First-principles data

1. MnFeAl2 (I4/mmm, no. 139): DFT-r2SCAN wavelength (dip in reflectance) 420 nm, reflectance (dip in reflectance) 49 %
2. PtTi4S8 (C2/m, no. 12): DFT-r2SCAN wavelength (dip in reflectance) 500 nm, reflectance (dip in reflectance) 31 %
3. HfPd6Pt (P4/mmm, no. 123): DFT-r2SCAN wavelength (dip in reflectance) 680 nm, reflectance (dip in reflectance) 54 %
4. C15 TaBe2: DFT-r2SCAN wavelength (dip in reflectance) 540 nm, reflectance (dip in reflectance) 45 %
5. Zr5Al (P4/mmm, no. 123): DFT-r2SCAN wavelength (dip in reflectance) 440 nm, reflectance (dip in reflectance) 51 %
6. 4H-NbSe2 (P-6m2, no. 187): r2SCAN+rVV10 wavelength (dip in reflectance) 690 nm, reflectance (dip in reflectance) 32 %
7. Y2Ir3Si5 (Ibam): DFT-r2SCAN wavelength (dip in reflectance) 520 nm, reflectance (dip in reflectance) 37 %
8. Ba2CuAu6Ga (R-3m, no. 166): DFT-r2SCAN wavelength (dip in reflectance) 660 nm, reflectance (dip in reflectance) 50 %
9. Sr3Pd2O5 (Immm, no. 71): DFT-r2SCAN wavelength (dip in reflectance) 410 nm, reflectance (dip in reflectance) 17 %
10. ordered Sr0.5Ca0.5PdSn2 (Amm2, no. 38): DFT-r2SCAN wavelength (dip in reflectance) 670 nm, reflectance (dip in reflectance) 47 %
11. W3Te4 (R-3, no. 148): r2SCAN+rVV10 wavelength (dip in reflectance) 470 nm, reflectance (dip in reflectance) 33 %
12. Ba2Au6Si3 (P-62m, no. 189): DFT-r2SCAN wavelength (dip in reflectance) 420 nm, reflectance (dip in reflectance) 35 %